DFT results

| Formula | System | Theory | Remark | Cross section at the 1st of 3 maxima in the O K-edge NEXAFS spectrum [Mb] | σ_abs at O K-edge peak 2 of 3 [Mb] | Oxygen K-edge X-ray absorption cross section at peak 3 of 3 [Mb] |
|---|---|---|---|---|---|---|
| amorphous InGaZnO4 (cooled at 270 K/ps) | O atom (neighbours Zn at 1.86 Å (which has 3 O), Ga at 1.92 Å (4 O), Zn at 2.14 Å (5 O), In at 2.27 Å (5 O); 3.47 Å from the defect) at an O vacancy (charge +2; the missing O was bonded to 1 In and 2 Zn; nearest metals Zn at 2.6 Å, Zn at 2.7 Å, In at 3.1 Å, Zn at 3.5 Å and Ga at 3.6 Å), 1 eV broadening, energy scale calibrated to ZnO's measured peak | LAK with a full core hole on r2SCAN geometries | not checked against measurements; a learned potential made the glass; includes a lasting rearrangement of the glass | 0.91 | 0.84 | 0.38 |